Computed values

Task: estimate the r²SCAN+U result for the strontium manganese fluoride SrMnF₄ (Cmc2₁).
Answer: computed band gap 3.83 eV

Task: estimate the r2SCAN result for TbRh₂B₂C (I4/mmm).
Answer: shear modulus 56.1 GPa, Young's modulus 155 GPa, Poisson ratio 0.38, density 8.99 g/cm³, hydrostatic bulk modulus 215 GPa and universal anisotropy index 2.3

Q: What does r²SCAN+U give for Ba7Mn(BO3)6 (R-3)?
A: The electron density of states mass is 20 m_e, the effective density of conduction states at 300 K is 2.3e+21 per cm³, the distance to the next conduction band of its spin is 0.00 eV, the distance to the conduction bottom of the other spin is 1.19 eV, the hole mass is 7.8 m_e and the hole density of states mass is 11 m_e.

Q: What does r2SCAN give for Li₇VN₄ (lithium nitridovanadate) (P4₂/nmc)?
A: The distance to the next valence band is 0.58 eV.

Q: What does r²SCAN+rVV10 shifted to the HSE06 gap give for C₁₁H₁₆Cl₂HgN₄ (P1̄)?
A: The refractive index at long wavelengths is 1.74, the electronic permittivity is 3.01, the refractive index at 589 nm is 1.77, the birefringence at long wavelengths is 0.135, the birefringence at 589 nm is 0.146 and the Abbe number is 33.

Q: What does r2SCAN give for the sodium mercury cadmium fluoride Na₂HgCdF₆ (P2₁/c)?
A: The energy above hull is 31 meV/atom, the cohesive energy is 3.28 eV/atom, the density is 5.48 g/cm³ and the formation energy with spin-orbit coupling is -2.375 eV/atom.

Task: estimate the r2SCAN result for intermetallic GdPtSn (Pnma).
Answer: sizes of spin moments (with spin-orbit coupling, Gd) 7.06 μB

Q: What does r2SCAN give for intermetallic Mg₂Pd₃ (P4/mmm)?
A: The resistivity times mean free path along worst axis is 19.0 ×10⁻¹⁶ Ω m².